Computed values

Li2Cu (space group I4/mmm) by HSE12s -> mean atomic volume 15.5 A^3/atom
orthorhombic lanthanum lutetium oxide, uniaxially strained by -2% along [100] by HSEsol -> calculated minimum vertical band gap 6.203 eV [lab value: unstrained LaLuO3 (perovskite, Pnma): optical gap = 5.6 eV]